Simulation summary

initially clean Mo(100) with 1.3 N atoms added per nm², recoil ejection of MoN from the surface, kick along the outward normal to the group MoN as a whole with ligands that it shared with its neighbours, which has 9 Mo-Mo and 4 N-Mo bonds to the surface and whose Mo lies 0.60 Å below the highest atom, 0.79 nm² cell at 0 K; r2SCAN; mean length of its Mo–Mo bonds with the surface prior to the kick 2.88 Å; mean N–Mo anchoring bond length, pre-kick 2.15 Å; d_Mo–N (intragroup, before kick) 2.15 Å; net charge of the group from Bader analysis before the impulse -1.08 e; q(Mo) of the kicked atom (Bader partitioning, before recoil) 0.21 e; mean Bader charge ⟨q_Mo⟩ of its bonding partners before the recoil 0.08 e